Compound  Symmetry  Case  Theory  Remark  Relative permittivity εr (electronic contribution, averaged over directions)  Direction-averaged n(0)  lab value
Cu2Al2SeSTe2  C2, monoclinic  uniaxial strain ε = +1.5% along [010]  PBEsol  doubtful  9.184  3.030  -
CsK2TlF4  Cm  -  PBEsol  -  2.635  1.623  -
CsCl-type barium telluride  -  -0.5% isotropic strain within the (001) plane  PBEsol  doubtful  9.419  3.069  unstrained BaTe (Fm-3m): refractive index = 2.52 (at 535 nm); unstrained BaTe (rock-salt, Fm-3m): electronic permittivity = 5.66
KYIn2I6  R3, rhombohedral  -  PBEsol  -  4.763  2.182  -